- hexagonal GeSi$_2$C$_3$ [P6$_3$mc, no. 186]: GGA-PBEsol static dielectric constant κ 10.7
- tetragonal AlGa$_2$P$_3$ [I$\bar{4}$m2, no. 119]: GGA-PBEsol static dielectric constant κ 11.9
- orthorhombic TiSnO$_4$ [Pnc2, no. 30], uniaxial strain ε = -1.6% along [010]: GGA-PBE static dielectric constant κ 22.4
- Na3AgO [Pm-3m]: GGA-PBEsol (remark: doubtful) static dielectric constant κ 14.0